Simulation summary

Compound  Space group  System  Functional  Remark  Result
tetragonal Ba3SnTi2O9  P4/mmm  external pressure of 8 GPa  DFT (PBE)  doubtful  hole effective mass mh* harmonically averaged over directions 1.666 m_e
Pb2TiHfO6  P4/mmm  -  DFT (PBE)  -  hole effective mass mh* harmonically averaged over directions 0.467 m_e
orthorhombic LuScAlN3  Imm2  -  r2SCAN meta-GGA  -  hole effective mass mh* harmonically averaged over directions 0.413 m_e
InNbO4  Cmmm  -  DFT (PBE)  -  hole effective mass mh* harmonically averaged over directions 2.047 m_e
cubic perovskite SrTiO3  -  ε_[111] = +3%, uniaxial  DFT (PBE)  -  hole effective mass mh* harmonically averaged over directions 1.193 m_e; E(ε) − E(0) 8.641 meV/atom; uniaxial stress (tension positive) 7.696 GPa
monoclinic Cu2ScAlO4  P2/m  -  DFT (PBE)  doubtful  hole effective mass mh* harmonically averaged over directions 1.260 m_e
cubic ordered CsI0.5Br0.5  Fm-3m  -  RPBE  doubtful  hole effective mass mh* harmonically averaged over directions 1.130 m_e
orthorhombic ordered Ba0.5Sr0.5Zr0.5Ti0.5O3  Pmm2  +1.5% equibiaxial strain in (001)  r2SCAN meta-GGA  doubtful  hole effective mass mh* harmonically averaged over directions 1.425 m_e
monoclinic NaBiZrTiO6  Cm  -  r2SCAN meta-GGA  doubtful  hole effective mass mh* harmonically averaged over directions 1.747 m_e
TiSiN2O  Cc  at 4 GPa  MS2  -  hole effective mass mh* harmonically averaged over directions 2.418 m_e
orthorhombic ordered Ge0.25Si0.75O2  Cmmm  -  rev-vdW-DF2  -  hole effective mass mh* harmonically averaged over directions 1.320 m_e
orthorhombic ordered CsCaCl1.5Br1.5  Pmm2  -  DFT (PBEsol)  doubtful  hole effective mass mh* harmonically averaged over directions 1.335 m_e
SbFeO3  R3c  -  DFT (PBE)  -  hole effective mass mh* harmonically averaged over directions 4.808 m_e; highest spin magnetic moment among all atomic sites 3.683 Bohr magnetons
Pb2SnI6  P-3m1  -  rVV10  -  hole effective mass mh* harmonically averaged over directions 0.670 m_e; G_VRH 8.02 GPa; VRH Young's modulus 20.86 GPa; elastic stiffness c11 30.65 GPa; elastic stiffness c12 10.83 GPa
trigonal ordered GaSe0.5S0.5  P3m1  -1.5% equibiaxial strain in (0001)  optB88-vdW  -  hole effective mass mh* harmonically averaged over directions 0.320 m_e
rhombohedral CaCN2  R-3m  -  DFT (PBEsol)  -  hole effective mass mh* harmonically averaged over directions 0.859 m_e
tetragonal KBiSn2O6  P4/mmm  -  r2SCAN meta-GGA  doubtful  hole effective mass mh* harmonically averaged over directions 1.616 m_e
hexagonal NaNbSeS  P-6m2  ε_[0001] = -1.5%, uniaxial  DFT-LDA  -  hole effective mass mh* harmonically averaged over directions 0.632 m_e; E(ε) − E(0) 1.753 meV/atom; uniaxial stress (tension positive) -1.862 GPa
monoclinic MoSeS  C2/m  +2% (100) biaxial strain, out-of-plane dimension fixed  r2SCAN+D3(BJ)  -  hole effective mass mh* harmonically averaged over directions 0.761 m_e; E(ε) − E(0) 11.49 meV/atom; direction-averaged in-plane stress σip (positive for tension) 4.805 GPa
orthorhombic Bi2S3  Pnma  ε_[010] = +1%, uniaxial  DFT-LDA  -  hole effective mass mh* harmonically averaged over directions 1.490 m_e
Mg3Zn2O5  R-3m  at 8 GPa  DFT (PBE)  -  hole effective mass mh* harmonically averaged over directions 1.183 m_e
vacancy-ordered double perovskite Cs2TeCl6  -  +2% (001) biaxial strain, out-of-plane dimension fixed  r2SCAN meta-GGA  doubtful  hole effective mass mh* harmonically averaged over directions 2.707 m_e
cubic perovskite CaHfO3  Pm-3m  at 6 GPa  DFT (PBEsol)  doubtful  hole effective mass mh* harmonically averaged over directions 1.196 m_e
rhombohedral Ge5HfN8  R-3m  -  DFT (PBEsol)  -  hole effective mass mh* harmonically averaged over directions 0.385 m_e